Simulation summary

With optB86b-vdW, we obtain for monolayer HfSe2 on a polar monolayer of α-In2Se3-type Ga2Se3 (1×1 on 1×1 cells, the polar layer strained to fit, the polar layer's dipole towards HfSe2, which lies on its fourfold side) (remark: not checked against measurements; rough, as the gap is nearly or fully closed) an electrostatic potential step (vacuum above minus below) of 0.823 V.
Calculations on monolayer boron phosphide on a polar monolayer of CuInP2Se6 (2×2 on 1×1 cells, the polar layer strained to fit, the polar layer's dipole away from boron phosphide, which lies on its side without the Cu) with rev-vdW-DF2 (remark: not checked against measurements) yield an electrostatic potential step (vacuum above minus below) of -0.192 V.
With r²SCAN+rVV10, we obtain for monolayer H-MoTe2 on a polar monolayer of α-In2Se3 (2×2 on √3×√3 cells, rotated by 30°, the polar layer strained to fit, the polar layer's dipole away from H-MoTe2, which lies on its sixfold side) (remark: not checked against measurements; rough, as the gap is nearly or fully closed) an electrostatic potential step (vacuum above minus below) of -0.866 V.
Calculations on monolayer PtSe2 on a polar monolayer of CuBiP2Se6 (√3×√3 on 1×1 cells, rotated by 30°, the polar layer strained to fit, the polar layer's dipole away from PtSe2, which lies on its side without the Cu) with optB86b-vdW (remark: not checked against measurements) yield an electrostatic potential step (vacuum above minus below) of -0.421 V.